Calculations on cubic TaNb₆Au intermetallic (#200) with DFT (r2SCAN) yield a cell volume per atom of 18.1 Å^3/atom. With DFT-PBEsol, we obtain for tetragonal SrAuZn₂Sn intermetallic (#107) a cell volume per atom of 22.1 Å^3/atom.